| Crystal | Space group | Case | Method | V/N [Å^3/atom] |
|---|---|---|---|---|
| Zr$_3$Sr$_4$O$_{10}$ | No. 139 | uniaxial [100] strain of +3% | hybrid DFT (HSE06) | 15.0 |